Calculated properties

According to r²SCAN+rVV10//rev-vdW-DF2, Ir(CH2CHCH2)(CO)3* → Ir(CH2CCH2)(CO)3* + H* on Ir(211) precovered with 7.7 O/nm² (1.82 nm² cell) (remark: the same calculation in rev-vdW-DF2 missed its lab check on clean surfaces' barriers; the barrier may be too high, as the path starts above the reactants' lowest state) has a transition-state energy referenced to the vapor-phase reactant of -2.33 eV and a ΔEa,app (covered − clean), with gas-phase reference states of 2.37 eV.
According to r²SCAN+rVV10//rev-vdW-DF2, the N2H4* → 2 NH2* step on Ru(0001) bearing an adlayer of 2.0 CH2CHCHCH2/nm² (1.02 nm² cell) (remark: the same calculation in rev-vdW-DF2 missed its lab check on clean surfaces' barriers; any barrier to entering the layer is left out) has a transition-state energy referenced to the vapor-phase reactant of -0.84 eV.
According to optB88-vdW//rev-vdW-DF2, the reaction Mo(PhEt)2* → Mo(PhEt)* + PhEt* on Mo(111) (PhEt: ethylbenzene) (remark: the same calculation in rev-vdW-DF2 missed its lab check) has a transition-state energy referenced to the vapor-phase reactant of -2.50 eV.
According to RPBE//rev-vdW-DF2, the reaction Rh(acac)(CO)2* → Rh(acac)(CO)* + CO* on Rh(211) precovered with 5.6 Al per nm² (1.78 nm² cell, acac: acetylacetonate) has a transition-state energy referenced to the vapor-phase reactant of -2.57 eV.
According to r²SCAN+rVV10//rev-vdW-DF2, the reaction SiH3N(CH3)2* → N(CH3)2* + SiH3* on Si-terminated CoSi2(111) precovered with 4.0 (Cp) per nm² (1.49 nm² cell) (remark: the same calculation in rev-vdW-DF2 missed its lab check on clean surfaces' barriers; the layer has a lower arrangement that the search missed; the barrier may be too high, as the path starts above the reactants' lowest state; the barrier may be too low, as DFT didn't follow the whole path) has a transition-state energy referenced to the vapor-phase reactant of 1.76 eV.
According to r²SCAN+rVV10//rev-vdW-DF2, the reaction SiH3Cl* → SiH3* + Cl* on Co/Si-terminated CoSi(100) precovered with 8.5 Cl per nm² (1.17 nm² cell) (remark: the same calculation in rev-vdW-DF2 missed its lab check on clean surfaces' barriers; the saddle has no imaginary mode on a rigid slab; the layer rearranges into a higher form than its reference, and a lower one may exist; the slab's lower magnetic state isn't used) has a transition-state energy referenced to the vapor-phase reactant of 3.11 eV.